{"formula": "SnC7", "sg": "P-43m", "xc": "MACE-MPA-0 (machine-learned potential)", "formation energy per atom [eV/atom]": 1.31}
{"formula": "TaNbO5", "sg": "Pm", "xc": "RPBE", "remark": "doubtful: it includes the strain energy of another functional's geometry", "formation energy per atom [eV/atom]": -2.64}
{"formula": "HfTaNbSi6", "sg": "P2", "xc": "SCAN", "remark": "doubtful: it includes the strain energy of another functional's geometry", "formation energy per atom [eV/atom]": -0.47}
{"formula": "GaGe2SbTe5", "sg": "P3m1", "xc": "rVV10", "formation energy per atom [eV/atom]": -0.11}
{"formula": "Ga6InSb7", "sg": "R3m", "xc": "PET-MAD-S 1.6 (machine-learned potential)", "formation energy per atom [eV/atom]": -0.23}
{"formula": "NbSiC2", "sg": "P63mc", "xc": "LDA", "formation energy per atom [eV/atom]": 0.14}
{"formula": "HoFe4Si2", "sg": "Pmn21", "xc": "GGA-PBE", "formation energy per atom [eV/atom]": -0.47}
{"formula": "BaAlGe", "sg": "P-6m2", "xc": "MACE-MPA-0 (machine-learned potential)", "formation energy per atom [eV/atom]": -0.48}
{"formula": "MnCoNi2", "sg": "Pmmm", "xc": "GGA-PBE", "remark": "doubtful: it includes the strain energy of another functional's geometry", "formation energy per atom [eV/atom]": 0.01}
{"formula": "Sc3HfCu8", "sg": "R3m", "xc": "PBE+rVV10L", "remark": "doubtful: it includes the strain energy of another functional's geometry", "formation energy per atom [eV/atom]": -0.16}
{"formula": "KYSn2O6", "sg": "Amm2", "xc": "LDA", "remark": "doubtful: it includes the strain energy of another functional's geometry", "formation energy per atom [eV/atom]": -2.42}
{"formula": "Mo2Re2S7Se", "sg": "P3m1", "xc": "GGA-PBE", "remark": "doubtful: it includes the strain energy of another functional's geometry", "formation energy per atom [eV/atom]": -0.54}
{"formula": "Zn2ScAl3O8", "sg": "R-3m", "xc": "GGA-PBE", "remark": "doubtful: it includes the strain energy of another functional's geometry", "formation energy per atom [eV/atom]": -2.64}
{"formula": "NbSeF2", "sg": "P4/mmm", "xc": "SevenNet-l3i5 (machine-learned potential)", "formation energy per atom [eV/atom]": -1.90}
{"formula": "ordered Sn0.5Si0.5S2", "sg": "C2", "xc": "GGA-PBEsol", "formation energy per atom [eV/atom]": -0.41}
{"formula": "Sn2Te3S", "sg": "Cm", "xc": "rev-vdW-DF2", "formation energy per atom [eV/atom]": -0.17}
{"formula": "ordered Sc0.8In0.2N", "sg": "I4/m", "xc": "MACE-MPA-0 (machine-learned potential)", "formation energy per atom [eV/atom]": -1.51}
{"formula": "Si2GeSb4", "sg": "P21/m", "xc": "GGA-PBE", "formation energy per atom [eV/atom]": 0.34}
{"formula": "ordered W0.5Mo0.5Pt", "sg": "Pm", "xc": "GGA-PBEsol", "formation energy per atom [eV/atom]": -0.21}
{"formula": "LuAlHfO5", "sg": "Amm2", "xc": "r²SCAN", "formation energy per atom [eV/atom]": -3.56}
{"formula": "Rb2PbCdI6", "sg": "P4/mmm", "xc": "GGA-PBEsol", "formation energy per atom [eV/atom]": -1.08}
{"formula": "Na7AgB4O10", "sg": "P1", "xc": "GGA-PBE", "formation energy per atom [eV/atom]": -1.96}
{"formula": "CrNbVN3", "sg": "P-62m", "xc": "GGA-PBE", "formation energy per atom [eV/atom]": -0.89}
{"formula": "TmFe2In", "sg": "Fm-3m", "xc": "GGA-PBEsol", "formation energy per atom [eV/atom]": 0.14}